Calculated properties

r2SCAN+rVV10 gives bis(ethylcyclopentadienyl)ruthenium adsorbed on a full inhibitor layer of trimethoxy(phenyl)silane (bound by SiPh(OMe)3 → SiC8H11O2* + CH3O*; 1.1 per nm²), less one molecule per cell, on bare TiN(100) surface (1.78 nm² periodic slab model) a shortest carbon–titanium distance, from the molecule to the surface of 2.76 angstrom, an elevation of the precursor's Ru above the highest non-hydrogen atom of the undisturbed layer of 1.5 angstrom and a net charge of the adsorbed molecule by Bader charge analysis of -0.06 e.